Simulation summary

HSE06 (relaxed in HSE06) + transition-state theory with r²SCAN prefactors gives interstitial hydrogen in amorphous indium gallium zinc oxide (In:Ga:Zn = 3:1:1) (independent structural model 4 with 168 atoms) (remark: a learned potential made the glass; the activation energy is too high, to judge by measurements) a defect diffusivity at 100 °C in charge state +1, as log10(D in cm²/s) of -16.8, a defect diffusivity at 200 °C in charge state +1, as log10(D in cm²/s) of -13.7, a defect diffusivity at 300 °C in charge state +1, as log10(D in cm²/s) of -11.7 and a defect diffusivity at 400 °C in charge state +1, as log10(D in cm²/s) of -10.3.

r²SCAN+rVV10 with HSE06 band edges gives oxygen on the selenium site (O_Se) in monoclinic diarsenic triselenide in C2/m (4i lattice site, nearest-neighbour shell of 3 As atoms, mean separation 2.64 Å) (remark: a lower state may be missing; this method missed its lab check) a highest stable defect charge state of 0.00 e and a minimum stable charge q_min of -2 e.

r2SCAN meta-GGA gives a Zn atom (neighbours O at 1.93, 1.99 and 2.01 Å; nearest metal Zn at 2.81 Å; 2.44 Å from the defect) at an O vacancy holding one H (charge 0; as H on metal; the missing O was bonded to 5 Zn; nearest metals Zn at 2.0 Å, Zn at 2.2 Å, Zn at 2.2 Å, Zn at 2.4 Å and Zn at 2.4 Å) in amorphous Ga-Zn oxide (Ga:Zn = 1:5) (remark: not checked against measurements; a learned potential made the glass; it may ionize in a larger cell; the isotropic part lacks core polarization; this form is never the stable one in HSE06) a ⁶⁷Zn isotropic hf coupling of 226 MHz, a smallest-magnitude principal value of the ⁶⁷Zn hyperfine tensor of 216 MHz, a ⁶⁷Zn hyperfine coupling Ayy (intermediate-magnitude principal value) of 218 MHz and a zinc-67 principal hyperfine parameter A of largest magnitude of 243 MHz.

PBE0-D3(BJ)//ωB97X-D3(BJ) predicts that the dissociative attachment process e + (CF3)2C=CH2 → F⁻ + CF3C(CF2)CH2 in the gas phase (parent molecule: hexafluoroisobutene) (remark: not checked against measurements) has a thermodynamic threshold energy at 0 K of 1.40 eV.

r²SCAN on r²SCAN+rVV10 geometries predicts that reacted ClF3 (split into Cl (on Ir) and 3 × F (on Ir)) on Ir(111)-(2×2)-O (θ = 1/4, fcc sites) (coverage 0.98 × 10¹⁴ cm⁻²) (remark: other products may be lower) has a Φ (with adsorbate) of 6.62 eV.

ωB97M-V//ωB97X-D3(BJ) predicts that the gas-phase dissociative ionization e⁻ + Zr(OMe)3(SMe) → Zr(OMe)3 + SMe⁺ + 2 e⁻ (remark: not checked against measurements) has a thermodynamic threshold energy at 0 K of 12.82 eV.

GGA-PBEsol gives the polar Pca2₁ phase of HfO2 with 3.12 cat.% Cd and compensating vacancies on 1.56% of O sites (zero pressure, single Hf31CdO63 SQS realization, uniform (no nucleation or domain walls) switching via Pbcm with through-plane O displacement past the cations) (remark: not checked against measurements) a polarisation switching barrier of 166.0 meV per formula unit, an energy offset of the reversed-polarization state from the starting state, without dopant migration of 0.0 meV per formula unit and a half the switched polarization along c of 65.9 μC cm⁻².

B2GP-PLYP-D3(BJ)//ωB97X-D3(BJ) predicts that the ionizing collision of an electron with a free AsHF2 molecule producing AsF2 + H⁺ + 2e (remark: not checked against measurements) has a thermodynamic threshold energy at 0 K of 16.34 eV.